DFT results

formula	system	theory	remark	¹⁷O quadrupole coupling constant (C_Q) [MHz]	EFG asymmetry parameter η
amorphous InGaZnO4 of low density (4.75 g/cm³)	O atom (bonded to 1 In, 2 Ga and 1 Zn at 1.89 to 2.26 Å), defect-free, quenched sample 1	DFT (r2SCAN)	such values missed their lab check; a learned potential made the glass	-1.82	0.72